Computed values

Task: estimate the r²SCAN+rVV10 result for a Hf atom (in C12H33HfN4; bonded to 4 N, and to 2 O of the surface) of reacted Hf(NEtMe)4 (turned into C12H33HfN4 (with H from the slab, on Hf and O)) on hydroxylated m-HfO2(-111) surface with terminal OH, bridging OH and H2O coverages of 2.3, 2.3 and 2.3 nm⁻² (adsorption density 0.76 nm⁻²) (remark: other products may be lower).
Answer: Hf-N bond length (min) 2.09 Å, maximum Hf–N bond length 2.46 Å, shortest Hf–O bond length to the surface 2.15 Å, largest Hf(adsorbate)–O(surface) bond distance 2.18 Å and height relative to the topmost heavy atom of the surface before adsorption 1.3 Å

Q: What does r²SCAN+rVV10 give for a Hf atom (in C9H24HfN3; bonded to 3 N, and to 3 O of the surface) of the adsorbed product of the step O-H* + Hf(NEtMe)4 → O-Hf(NEtMe)3* + HNEtMe on hydroxylated m-ZrO2(-111) surface with terminal OH, bridging OH and H2O coverages of 2.3, 2.3 and 2.3 nm⁻² (adsorption density 0.75 nm⁻²) (remark: the product may have lower forms)?
A: The Hf-N bond length (min) is 2.06 Å, the maximum Hf–N bond length is 2.27 Å, the shortest Hf–O bond length to the surface is 2.13 Å, the largest Hf(adsorbate)–O(surface) bond distance is 2.29 Å and the height relative to the topmost heavy atom of the surface before adsorption is 0.6 Å.